Simulation summary

the reaction Cu(P(CH3)3)(acac)* → Cu(acac)* + P(CH3)3* on Al/Cu-terminated θ-CuAl2(101), acac: acetylacetonate by harmonic transition-state theory on r²SCAN+rVV10//rev-vdW-DF2 (remark: the same calculation in rev-vdW-DF2 missed its lab check on barriers) -> log10 of the forward rate constant in s⁻¹ (200 °C) 9.1, log10 of the forward rate constant in s⁻¹ (300 °C) 9.8, log10 of the forward rate constant in s⁻¹ (400 °C) 10.2, log10 of the backward rate constant in s⁻¹ (300 °C, per site at unit coverages) 3.2, log10 of the reaction probability per collision from the gas (300 °C) 0.0